Computed values

Compound & Theory & Remark & Reaction enthalpy at 298 K [eV] \\
\hline
reaction Mo(CH2CHCH2)Cp(CO)2(g) + 1/3 CH3OH(g) → Mo(s) + 8/3 CH2CCH2(g) + 1/3 HCHO(g) + 2 CO(g) & ωB97M-V with measured sublimation enthalpies & this method missed its lab check & 4.18 \\